First-principles data

[DFT-r2SCAN] K2AgAsO4 (I-4): electric field gradient (EFG) Vzz at oxygen nuclei = 12.3 ×10²¹ V/m², asymmetry parameter of the electric field gradient at O = 0.12, O quadrupolar coupling constant CQ (absolute value) = 7.62 MHz, maximum oxygen nuclear quadrupole resonance (NQR) frequency = 2.28 MHz